Simulation summary

GaAl2P3 [P3m1], -1% biaxial strain in the (11-20) plane / PBEsol / directionally averaged hole effective mass (harmonic mean) 0.293 m_0 / energy difference ΔE with respect to the unstrained lattice 2.358 meV per atom / mean in-plane stress (negative in compression) -1.802 GPa
strontium zinc tungstate [P2₁/c, #14], -1.5% axial strain in the [010] direction / PBEsol (remark: doubtful) / directionally averaged hole effective mass (harmonic mean) 0.810 m_0
cubic perovskite lead metastannate / LDA (remark: doubtful) / directionally averaged hole effective mass (harmonic mean) 1.416 m_0
MgB₂H₈ [P4₂nm, #102], (100)-plane biaxial strain: +1%, cell clamped out of plane / optB86b-vdW / directionally averaged hole effective mass (harmonic mean) 1.887 m_0